First-principles data

| Formula | Space group | Case | Functional | Remark | Surface energy σ [J m-2] |
|---|---|---|---|---|---|
| petříčekite (CuSe2) | - | (010) surface plane, t_film = 6.1 Å | PET-OMat-S (machine-learned potential) | - | 0.08 |
| Pd2SrAs2 | I4/mmm | (100) surface plane, t_film = 8.9 Å | PBE+rVV10L | doubtful: it includes the strain energy of another functional's geometry | 0.93 |
| TaW2 | Fmmm | (001) surface, 6.7 Å film | EAM (force field) | - | 2.52 |
| TiGeSi | P2/c | (001) surface plane, t_film = 4.3 Å | PBEsol | - | 1.79 |